Simulation summary

We ran HSE12 on the (100) facet of stannite Cu$_2$HgGeS$_4$ (10.9 Å film) and found that its ionisation energy is 6.58 eV.
When the (10$\bar{1}$1) facet of hexagonal La$_2$O$_3$ (11.8 Å film) is calculated with TASK, the ionisation energy is 1.78 eV.
When the (010) surface of MgCdZnTe3 (Imm2) (6.7 Å film) is calculated with HISS, the ionisation energy is 6.08 eV.
When a 2D sheet of InGaS$_2$Se (Cmc2$_1$, No. 36) (1 layer) is calculated with rVV10, the ionisation energy is 6.63 eV.
When the (100) surface of BaSO4 (Pnma) (4.4 Å film) is calculated with vdW-DF3-opt1, the ionisation energy is 6.76 eV.
We ran HSE06 on a 2D sheet of PdSeICl (P$\bar{1}$, No. 2) (2 layers) (remark: doubtful: the cells may differ in a second way, such as a distortion that only some of them made, so their differences needn't come from the stated change) and found that its ionisation energy is 6.39 eV.
We ran GAM on Pt$_{Rh}$ in a sheet of RhAlCl$_6$ (1 in 4) and found that its ionisation energy is 6.17 eV.
We ran r2SCAN+SOC on the (11$\bar{2}$0) facet of InAl$_2$PSb$_2$ (P3m1, No. 156) (10.7 Å film) and found that its ionisation energy is 4.95 eV.
We ran LDA on a 2D sheet of InSbSe (remark: doubtful) and found that its ionisation energy is 5.38 eV.
When the (010) facet of KAuCdS$_2$ (P2/c, No. 13) (16.0 Å film) is calculated with r2SCAN+rVV10, the ionisation energy is 5.09 eV.
We ran SCAN+rVV10 on the (100) facet of BiGaO$_3$ (Pnma, No. 62) (8.4 Å film) and found that its ionisation energy is 5.86 eV.
We ran HSE06 on the (001) surface of Sr2CuP2O8 (C2/m) (6.3 Å film) (remark: not the ground state) and found that its ionisation energy is 7.15 eV.
When the (11$\bar{2}$0) facet of CsReF$_6$ (R$\bar{3}$, No. 148) (4.0 Å film) is calculated with r²SCAN, the ionisation energy is 5.98 eV.
When the (100) surface of Hg3STe2 (Cmc21) (6.7 Å film) is calculated with r²SCAN, the ionisation energy is 5.58 eV.
When the (11-20) surface of LiBaP (P-6m2) (8.7 Å film) is calculated with WC, the ionisation energy is 2.09 eV.
We ran HSE06 on the (010) facet of Zn$_4$SSe$_3$ (Cm, No. 8) (7.9 Å film) and found that its ionisation energy is 6.44 eV.
When neutral Vac$_{Ca}$ in a sheet of Ca$_2$PbBr$_6$ (27-atom cell) is calculated with PBEsol, the ionisation energy is 6.94 eV.
We ran HSE06 on the (11$\bar{2}$0) facet of MgPb$_3$SnS$_5$ (R3m, No. 160) (8.1 Å film) (remark: doubtful: the cells may differ in a second way, such as a distortion that only some of them made, so their differences needn't come from the stated change) and found that its ionisation energy is 5.00 eV.
We ran PBEsol on the (11-20) surface of KNaCd2Sb2 (P-3m1) (4.8 Å film) and found that its ionisation energy is 3.80 eV.
When the (110) facet of galena (PbS) (Fm$\bar{3}$m, No. 225) (12.5 Å film) is calculated with r²SCAN, the ionisation energy is 4.69 eV. When PbS (Fm-3m) is measured, the ionisation energy is 5 eV (photoemission threshold).
We ran r2SCAN+rVV10 on a neutral F vacancy (next to 2 Ni) in a sheet of NiBi2F8 (33-atom cell) (remark: doubtful) and found that its ionisation energy is 4.93 eV.
We ran HISS+SOC on the (101) facet of tetragonal HfO$_2$ (14.6 Å film) and found that its ionisation energy is 8.39 eV.
When a (110) film of Cs2CrF6 (about 13 Å thick, with Cl for the outermost F) is calculated with r²SCAN, the ionisation energy is 6.84 eV.
We ran PBEsol on a (100) film of CaMgSb2 (about 9 Å thick ({100} on the underlying tetragonal axes)) and found that its ionisation energy is 3.75 eV.